Calculated properties

crystal & case & method & remark & result \\
\hline
SiO$_{2}$(101) (α-cristobalite, 4.9 single silanols/nm²) & reaction O-SiH2(SiH3)* + H2O → O-SiH2(OH)* + SiH4 (co-reactant's ligand exchange; following O-H* + Si3H8 → O-SiH2(SiH3)* + SiH4; the grafted Si is bonded to one O of the surface), periodic cell with a 1.63 nm² cross section & HSE06-D3(BJ)//r²SCAN+rVV10 with a ωB97M-V cluster correction & not checked against measurements & initial-state adsorption energy ΔE$_{ads}$ (negative if energetically favourable) -0.71 eV; energy of the separated products relative to the separated reactants -1.47 eV; reaction energy from isolated reactants to adsorbed products (before desorption) -1.76 eV; ΔE$_{des}$ (gaseous product) 0.29 eV \\
bare InP(110) slab & etch step *PH + HCl(g) → Cl (on 1 In) + *PH-H (HCl splitting its H-Cl bond; once the site has reacted with 1 HCl), periodic slab with a lateral area of 1.47 nm² & HSE06-D3(BJ)//r²SCAN+rVV10 & not checked against measurements & binding energy of the reactant to the surface (negative if bound) -0.86 eV; ΔE (separated reactants → product) -0.53 eV \\
(111)-oriented germanium in which every top surface atom carries one H atom & etch step (*Ge)GeH2F + H2O(g) → *GeH + GeH2F(OH)(g) (H2O breaking the last Ge-Ge back bond), periodic slab with a lateral area of 1.25 nm² & rev-vdW-DF2//r²SCAN+rVV10 & not checked against measurements & binding energy of the reactant to the surface (negative if bound) -0.32 eV; energy of the separated products relative to the separated reactants 0.31 eV; reaction energy from separated reactants to adsorbed products 0.14 eV; E$_{des}$ of the gaseous product 0.16 eV \\
clean Si(111)-2×2 adatom model & reaction SnCl4(g) → SnCl3* + Cl* (dissociative adsorption; SnCl3 goes to the Si rest atom and Cl to the Si adatom) at an adatom and the nearest rest atom (bare Si and bare Si), periodic cell with a 1.54 nm² cross section & HSE06-D3(BJ)//r²SCAN+rVV10 & not checked against measurements & initial-state adsorption energy ΔE$_{ads}$ (negative if energetically favourable) -1.76 eV; product energy relative to the isolated reactants -3.46 eV \\
amorphous Si$_{3}$N$_{4}$ with NH$_{2}$ and NH surface densities of 4.3 and 4.3 nm⁻² & etch step (*N)SiF3 + HF(g) → *NH + SiF4(g) (HF breaking the last Si-N back bond, with a neighbouring group of the surface as the proton's relay; once the site has reacted with 2 HF; the site also has a dative bond to *NH2), 1.16 nm² surface cell, reaction at Si breaking its 1.73 Å bond, initial-state bond distances 1.61, 1.61, 1.63 Å (F) and 1.73, 2.15 Å (N) & HSE06-D3(BJ)//r²SCAN+rVV10 & not checked against measurements; one patch of a glass that a learned potential made; one site of one small amorphous model; the surface is metastable, as it has a lower form & binding energy of the reactant to the surface (negative if bound) -0.84 eV \\
Si0.5Ge0.5(100)-(2×1), with one H on each dimer atom & etch step (*Ge)2(*SiH)Ge• + HBr(g) → (*Ge)2(*SiH)GeBr + H(g) (the dangling bond taking Br from HBr), 1.22 nm² cell & HSE06-D3(BJ)//r²SCAN+rVV10 with a CCSD(T) cluster correction & not checked against measurements; one random arrangement of the alloy & binding energy of the reactant to the surface (negative if bound) -0.17 eV; energy of the separated products relative to the separated reactants 0.59 eV; reaction energy from separated reactants to adsorbed products 0.58 eV; E$_{des}$ of the gaseous product 0.01 eV \\
fluorinated (10$\bar{1}$0)-oriented wurtzite ZnO, fluorine areal density 11.9×10¹⁴ cm⁻² & ligand transfer F* + CF3COOH → CF3COO* + HF, which hands CF3COO to a top Zn atom (originally bonded to 4 F and 1 O), lateral cell area of 1.34 nm² & ωB97M-V//r²SCAN+rVV10 & not checked against measurements; the surface is metastable, as it has a lower form & initial-state adsorption energy E$_{ads}$ (negative values indicate binding) -0.99 eV; reaction energy from the separated reactants to the adsorbed products, before desorption -0.56 eV; ΔE$_{rxn}$ (separated reactants → separated products, lowest-energy surface configuration found) -0.30 eV \\
4H-SiC(0001), with one H on each top Si atom & etch step (*C)3Si• + CH3F(g) → (*C)3SiF + CH3(g) (the dangling bond taking F from CH3F), 0.98 nm² cell & RPBE//r²SCAN+rVV10 & not checked against measurements; on the hexagonally stacked one of this polytype's two terraces & binding energy of the reactant to the surface (negative if bound) 0.03 eV; energy of the separated products relative to the separated reactants -1.41 eV; reaction energy from separated reactants to adsorbed products -1.40 eV; E$_{des}$ of the gaseous product -0.01 eV \\
hydroxylated m-HfO$_{2}$($\bar{1}$11) (2.3 terminal OH nm⁻², 2.3 bridging OH nm⁻²) & reaction O-Mg(C5H5)* + H2O → O-Mg(OH)* + CpH (co-reactant's ligand exchange; following O-H* + MgCp2 → O-Mg(C5H5)* + CpH; the grafted Mg is bonded to two O and one OH of the surface), periodic cell with a 1.31 nm² cross section & HSE06-D3(BJ)//r²SCAN+rVV10 & not checked against measurements & initial-state adsorption energy ΔE$_{ads}$ (negative if energetically favourable) -1.33 eV; energy of the separated products relative to the separated reactants 0.01 eV; E(separated products) − E(separated reactants) at the best site found -0.23 eV; reaction energy from isolated reactants to adsorbed products (before desorption) -1.08 eV; ΔE$_{des}$ (gaseous product) 1.09 eV \\
bare zinc-blende ZnS(110) & etch step NF3(g) → F (on 1 Zn) + NF2 (on 1 S) (NF3 breaking its N-F bond), lateral cell area of 1.22 nm² & HSE06-D3(BJ)//r²SCAN+rVV10 & not checked against measurements & initial-state adsorption energy E$_{ads}$ (negative values indicate binding) -0.22 eV; ΔE$_{rxn}$ (separated reactants → product) -0.10 eV \\
bare GaAs(110) & etch step *Ga + *AsH2 + HCl(g) → *Ga-Cl + AsH3(g) (HCl turning AsH2 into AsH3; once the site has reacted with 2 HCl), 1.35 nm² cell & HSE06-D3(BJ)//r²SCAN+rVV10 & not checked against measurements & binding energy of the reactant to the surface (negative if bound) -0.55 eV; energy of the separated products relative to the separated reactants 0.93 eV; ΔE$_{r}$ for the most favorable site identified (isolated reactants → isolated products) -0.33 eV; reaction energy from separated reactants to adsorbed products -0.18 eV \\
hydroxylated monoclinic ZrO$_{2}$($\bar{1}$11) surface bearing 4.5 bridging OH per nm² & reaction O-AlEt2* + H2O → O-AlEt(OH)* + C2H6 (co-reactant's ligand exchange; following O-H* + AlEt3 → O-AlEt2* + C2H6; the grafted Al is bonded to two O of the surface), periodic cell with a 1.33 nm² cross section & rev-vdW-DF2//r²SCAN+rVV10 & not checked against measurements & initial-state adsorption energy ΔE$_{ads}$ (negative if energetically favourable) -1.27 eV; E(separated products) − E(separated reactants) at the best site found -2.22 eV \\
fluorinated α-Al2O3(0001), with 15.3 F per nm² & ligand transfer F* + BI3 → I* + BFI2, which hands I to a top Al atom (originally bonded to 3 O and 3 F), 1.37 nm² cell & HSE06-D3(BJ)//r²SCAN+rVV10 & not checked against measurements & initial-state adsorption energy E$_{ads}$ (negative values indicate binding) -0.64 eV; ΔE$_{rxn}$ (separated reactants → separated products, lowest-energy surface configuration found) 0.88 eV \\